orthorhombic Ru2V5Ta5 (space group Pmmm) (1 + 1 superlattice) was studied in DFT-r2SCAN, where its average distance from Ta to its 8 nearest neighbors equals 2.714 Å.